Task: estimate the DFT-LDA result for KMgHBr2 (Pmmm, #47).
Answer: hole mass (harmonic mean over directions) 1.367 m_e, shear modulus (Hill average) 19.70 GPa, Young's modulus (Hill average) 49.60 GPa, Poisson's ratio (Hill average) 0.259 and longitudinal speed of sound in a polycrystal 4.220 km/s

Q: What does r²SCAN give for Si2N2O (Imm2, #44) (remark: doubtful)?
A: The hole mass (harmonic mean over directions) is 2.233 m_e.

Q: What does GGA-PBEsol give for MgHgZn2Te4 (P-4m2, #115)?
A: The hole mass (harmonic mean over directions) is 0.157 m_e.

Task: estimate the AM05 result for SnSi5Ge6 (C2) (+1% uniaxial strain along [010]).
Answer: hole mass (harmonic mean over directions) 0.117 m_e, energy relative to the unstrained cell 0.688 meV/atom and uniaxial stress, positive in tension 1.001 GPa

Q: What does DFT-LDA give for Ga2B2N3As (Pmm2, #25) (at p = 8 GPa)?
A: The hole mass (harmonic mean over directions) is 1.088 m_e.

Task: estimate the r²SCAN result for CuScF4 (R-3m) (remark: doubtful).
Answer: hole mass (harmonic mean over directions) 5.605 m_e

Q: What does DFT-LDA give for Janus SnSSe (P3m1) (-0.75% biaxial strain in the (0001) plane) (remark: doubtful)?
A: The hole mass (harmonic mean over directions) is 0.844 m_e.

Q: What does DFT-LDA give for KSrCO3F (P-6m2) (+4.5% uniaxial strain along [0001], other dimensions held) (remark: doubtful)?
A: The hole mass (harmonic mean over directions) is 1.605 m_e.

Task: estimate the GGA-PBEsol result for InAl3As4 (P-43m, #215) (uniaxially strained by +2.25% along [001]).
Answer: hole mass (harmonic mean over directions) 0.174 m_e

Task: estimate the GGA-PBE result for W2MoO9 (Cmmm, #65) ((001) biaxial strain, ε = +1.5%) (remark: doubtful: the gap is so narrow that the bands may be inverted).
Answer: hole mass (harmonic mean over directions) 1.928 m_e

Task: estimate the PBEsol+D3(BJ) result for Ge3Si3N8 (C2, #5) (uniaxially strained by +0.5% along [100]) (remark: doubtful).
Answer: hole mass (harmonic mean over directions) 1.401 m_e

Q: What does LAK give for Sn2SiGeO8 (Pmmm, #47)?
A: The hole mass (harmonic mean over directions) is 1.483 m_e.

Task: estimate the TPSS result for GaAlPSb (Pmm2, #25).
Answer: hole mass (harmonic mean over directions) 0.181 m_e

Q: What does GGA-PBEsol give for Cs2Al2Br3Cl3 (Fmm2) (on the lattice of Cs2Tl2Br3Cl3) (remark: doubtful: a control may not isolate what it is meant to, or may not be quite as described)?
A: The hole mass (harmonic mean over directions) is 1.174 m_e.

Task: estimate the GGA-PBEsol result for SnSi3O8 (Pmmm) (+1% biaxial strain in the (001) plane).
Answer: hole mass (harmonic mean over directions) 1.376 m_e, energy relative to the unstrained cell 3.868 meV/atom and mean in-plane stress, positive in tension 7.303 GPa

Q: What does PBE+D3(BJ) give for W3MoS8 (Imm2, #44) ((010) biaxial strain, ε = -1%)?
A: The hole mass (harmonic mean over directions) is 0.701 m_e, the energy relative to the unstrained cell is 3.246 meV/atom and the mean in-plane stress, positive in tension is -3.059 GPa.

Task: estimate the optB88-vdW result for Mg5Zn2O7 (R-3m, #166) (uniaxially strained by -0.75% along [11-20]).
Answer: hole mass (harmonic mean over directions) 1.412 m_e

Q: What does GGA-PBE give for SnGe5N8 (R-3m) (remark: doubtful)?
A: The hole mass (harmonic mean over directions) is 0.837 m_e.

Q: What does GGA-PBE give for Ga4AlN5 (I-4m2, #119) ((100) biaxial strain, ε = +1.5%)?
A: The hole mass (harmonic mean over directions) is 0.395 m_e, the energy relative to the unstrained cell is 6.050 meV/atom and the mean in-plane stress, positive in tension is 5.628 GPa.

Q: What does GFN1-xTB (tight binding) give for 21R-SiC (+3.6% (0001) biaxial strain, out-of-plane dimension fixed)?
A: The hole mass (harmonic mean over directions) is 0.760 m_e.
Experimentally, unstrained SiC (4H, P63mc) has a hole mass of 1 m_e (300 K).

Task: estimate the r²SCAN result for Ba4InNbO8 (C2/m, #12) (+3% (100) biaxial strain, out-of-plane dimension fixed) (remark: doubtful).
Answer: hole mass (harmonic mean over directions) 1.926 m_e

Task: estimate the GGA-PBEsol result for beta-ZnP2O6 (uniaxially strained by +1% along [100]) (remark: doubtful).
Answer: hole mass (harmonic mean over directions) 5.177 m_e

Task: estimate the r²SCAN result for a 2D slab of ZrSn3S8 (biaxial in-plane strain ε = +2.4%).
Answer: hole mass (harmonic mean over directions) 0.426 m_e, energy relative to the unstrained cell 12.19 meV/atom and mean in-plane stress, positive in tension 2.030 N/m

Q: What does GGA-PBEsol give for KNiF3 (I4/mcm, #140) (remark: not the ground state; doubtful)?
A: The hole mass (harmonic mean over directions) is 1.070 m_e and the largest spin moment on one atom is 1.674 μB.
Experimentally, KNiF3 (perovskite, Pm-3m) has an ordered moment of 1.9 μB (for Ni, neutron diffraction).